compound & symmetry & system & method & remark & result \\
\hline
PtCoAl2 & P4/mmm & - & SCAN & - & DOS near E$_F$ (about ±0.2 eV) 0.296 states/eV per atom; average v$_F$ 7.571 10⁵ m/s; spin polarisation of the electronic states near the Fermi level 18.45 %; largest on-site spin moment 0.975 Bohr magnetons \\
NbTiMoN$_3$ & Amm2 & +0.8% equibiaxial strain in (001) & DFT-r2SCAN & - & DOS near E$_F$ (about ±0.2 eV) 0.089 states/eV per atom; strain energy 2.921 meV per atom; mean in-plane stress σ$_∥$ (positive = tensile) 6.091 GPa \\
hcp Co & - & - & EAM (force field) & without LO-TO splitting & ω$_{max}$(Γ) 360 cm⁻¹ \\
GaAlSb$_2$ & C2/m & +1% equibiaxial strain in (001) & SCAN & doubtful: the k-mesh, or the interpolation on it, may be too coarse & DOS near E$_F$ (about ±0.2 eV) 0.350 states/eV per atom; average v$_F$ 9.695 10⁵ m/s \\
Li$_5$Sn$_2$Mn$_5$O$_{12}$ & C2 & - & PBE+U & - & a 5.393 Å; lattice constant b 9.337 Å; cell length c 10.30 Å; conventional unit-cell parameter β 100.7 degrees \\
full-Heusler Ni$_2$ScIn & - & - & DFT (LDA) & - & DOS near E$_F$ (about ±0.2 eV) 0.583 states/eV per atom; average v$_F$ 5.064 10⁵ m/s \\
Nb3V3Sn2 & R32 & - & WC & - & DOS near E$_F$ (about ±0.2 eV) 1.366 states/eV per atom \\
NaInCl$_4$ & R$\bar{3}$m & external pressure of 4.5 GPa & PBE+D3(BJ) & doubtful & harmonic mean of the directional hole effective masses 1.926 m₀ \\